Computed values

PBE0-D3(BJ) run on gas-phase reaction GeCl4(C2H4) → GeCl4 + C2H4 (remark: a ligand is only loosely held) finished: shortest Ge-C distance to the leaving ligand in the reactant = 3.985 angstrom, d_max(Ge-C) to the leaving ligand in the reactant = 3.991 angstrom, total Wiberg-Mayer bond order to the leaving ligand = 0.00, sum of Bader atomic charges over the leaving ligand in the reactant = 0.01 e, electronic dissociation energy with fragments kept at their geometries in the reactant = 11 kJ/mol